DFT results

Crystal, Symmetry, experimental value, Method, Remark, Result
Sb2SeS2, "R-3m, No. 166", -, r2SCAN+rVV10, -, elastic constant C11 93.8 GPa; elastic constant C12 31.8 GPa; elastic constant C13 18.5 GPa; elastic constant C33 37.3 GPa; elastic constant C44 18.1 GPa; elastic constant C14 -8.3 GPa
CaAgZn, "Imm2, No. 44", -, r²SCAN, -, imaginary part of the interband dielectric function at 0.5 eV 63; imaginary part of the interband dielectric function at 0.75 eV 44; imaginary part of the interband dielectric function at 1 eV 29; imaginary part of the interband dielectric function at 1.25 eV 23; imaginary part of the interband dielectric function at 1.5 eV 23; imaginary part of the interband dielectric function at 2 eV 14
MnHfV2O6, "P1, No. 1", -, r2SCAN+U shifted to the HSE06 gap, -, n(0) 2.19; clamped-ion dielectric permittivity ε(∞) 4.81; 589 nm refractive index 2.33; birefringence Δn at long wavelengths 0.130; birefringence at 589 nm 0.211; direct optical absorption onset E_onset at 1 μm⁻¹ 2.55 eV
Ca4La2Bi3O2, I4/mmm, -, r2SCAN+rVV10, -, D(E_F) with spin-orbit interaction 0.28 per eV per atom
Ba4TiP4, "P42/nmc, No. 137", -, r2SCAN+rVV10, -, enthalpy of formation -1.30 eV/atom
Co7Pt3, C2/m, -, r²SCAN, -, net spin moment 1.50 μ_B/atom
Ca3GaAlSn2, "Imm2, No. 44", -, r²SCAN, -, shear modulus of elasticity 30.6 GPa; Young modulus 74.9 GPa; Poisson's ratio ν 0.22; ρ 3.89 g/cm³; bulk modulus (K) 44.0 GPa; A_U 0.44
Na3In2GaO6, "C2/m, No. 12", -, r2SCAN shifted to the HSE06 gap, -, index of refraction at 589 nm for light polarized perpendicular to the ab-plane 1.81; refractive index at 589 nm for light polarized along a 1.90; refractive index at 589 nm for light polarized along b 1.90
YNiIrGe2, I-4m2, -, r²SCAN, -, mean Bader atomic volume of yttrium 15.2 Å^3; mean Bader atomic volume of nickel 13.3 Å^3; mean Bader atomic volume of iridium 21.6 Å^3; mean Bader atomic volume of germanium 17.0 Å^3
Rh3IrSn4, "Pm, No. 6", -, r²SCAN, -, elastic constant C44 35.9 GPa; elastic constant C55 86.0 GPa; elastic constant C66 101 GPa; elastic constant C15 0.5 GPa; elastic constant C25 0.4 GPa; elastic constant C35 -0.2 GPa
ScHBrCl, "P63mc, No. 186", -, r2SCAN+rVV10, -, occupied Cl 3p band center relative to the valence band maximum -3.09 eV
Mg3Ni2RhIn3, "P-62m, No. 189", -, r²SCAN, -, product of resistivity and electron mean free path along the least favourable axis 15.8 ×10⁻¹⁶ Ω m²
Ti3Ni3Ge2Si, "P-62m, No. 189", -, r²SCAN, -, Ni–Si nearest-neighbor distance 2.36 Å; Ni–Ge nearest-neighbor distance 2.39 Å; Ti–Si nearest-neighbor distance 2.58 Å
Ti2NbTe6, "C2/m, No. 12", -, r2SCAN+rVV10, "metallic, and in good metals electrons carry most of the heat", "bulk/shear modulus ratio 1.80; longitudinal sound velocity v_L 2.89 km/s; transverse elastic wave velocity v_t 1.64 km/s; mean sound velocity v_m 1.82 km/s; characteristic Debye temperature Θ 178 K; κ_L,min 0.37 W/m-K"
Ca2ThSi8O20, I422, "refractive index 1.58 (ekanite, single crystal, at 589 nm, in the basal plane)", r2SCAN shifted to the HSE06 gap, -, n(0) 1.59; clamped-ion dielectric permittivity ε(∞) 2.53; 589 nm refractive index 1.60; birefringence Δn at long wavelengths 0.004; birefringence at 589 nm 0.005; Abbe coefficient 73
Ca3Si4P6, "P21/m, No. 11", -, r²SCAN, -, energy above the hull (EAH) 59 meV/atom; E_coh 4.20 eV/atom; ρ 2.54 g/cm³